Calculated properties

According to MACE-MPA-0 (machine-learned potential), Ti8Mo2NiPt [I4/mmm] (remark: doubtful: the cell and its end members may not have kept one structure) has a mixing energy relative to Ti4MoNi and Ti4MoPt in the P4/mmm structure of -2.687 meV per atom.